Simulation summary

monoclinic ZrO2 (P21/c), F on O's site next to Ga on Zr's site, charge +1, spin 1/2, on the O site with 3 Zr at a mean 2.09 Å, about C1 symmetry, nucleus: O with 3 Zr at 2.03 to 2.18 Å, 2.91 Å from the atom with the most spin
functional: hybrid DFT (HSE06)
remark: a lower, rearranged state exists
net p spin on the atom (in its PAW sphere): 0.023 electrons

theta-Al2O3 (C2/m), vacancy of Al next to interstitial H, charge -1, spin 1/2, on the Al site with 4 O at a mean 1.77 Å, about Cs symmetry, nucleus: O with 2 Al at 1.89 to 1.90 Å, with the most spin
functional: hybrid DFT (HSE06)
net p spin on the atom (in its PAW sphere): 0.711 electrons